rock-salt zirconium mononitride [Fm-3m, no. 225], neutral nitrogen vacancy defect | r²SCAN | change in total supercell magnetisation on introducing a vacancy: 0.00 μB
Al4Cd4LiNa3P8 [P1, no. 1], neutral cadmium vacancy defect | r²SCAN | change in total supercell magnetisation on introducing a vacancy: 0.00 μB